Computed values

silver mercury tin sulfide (Ag2HgSnS4) in I-42m by r2SCAN + SOC (remark: The undoped crystal's own electrons and holes change the coefficient by 10 μV/K or more up to 10¹⁹ per cm³ at 600 K and up to 10²⁰ at 900 K, and the second set's often at heavier doping and lower temperature too. Those values, of which some even have their sign reversed, hang on the gap, and on giving electrons and holes the same relaxation time. r2SCAN usually makes a gap too narrow. HSE06 gives these bands a gap of 0.96 eV) => intrinsic carrier concentration at 300 K 1.7e+16 cm^-3, intrinsic carrier concentration at 600 K 9.6e+17 cm^-3, intrinsic carrier concentration at 900 K 5.3e+18 cm^-3
bismuth copper tungsten oxide (BiCuW2O8) in P-1, conduction-band electrons by HSE06 + SOC => Seebeck coefficient at 300 K and a carrier concentration of 1e+18 cm⁻³ -570 μV/K, Seebeck coefficient at 300 K and a carrier concentration of 1e+19 cm⁻³ -374 μV/K, Seebeck coefficient at 300 K and a carrier concentration of 1e+20 cm⁻³ -195 μV/K, Seebeck coefficient at 300 K and a carrier concentration of 1e+21 cm⁻³ -59 μV/K
chromium selenide (CrSe2) in R3m, calculated at 300 K by r2SCAN+rVV10 => median mean free path of heat carriers 92 nm, median v_g (heat carriers) 2.6 km/s, median relaxation time τ of the heat carriers 28 ps
AgAuTeSe3 in P21/m by HSE06 + SOC => Seebeck coefficient at zero doping and 300 K with 1/τ(E) ∝ DOS(E) -26 μV/K, Seebeck coefficient at zero doping and 600 K with 1/τ(E) ∝ DOS(E) -32 μV/K, Seebeck coefficient at zero doping and 900 K with 1/τ(E) ∝ DOS(E) -5 μV/K